Calculated properties

PBEsol gives HfGe (P-3m1, No. 164) a density of electronic states g(E) within roughly 0.2 eV on either side of the Fermi level of 0.562 states/eV per atom and a mean Fermi speed of 4.474 10⁵ m/s.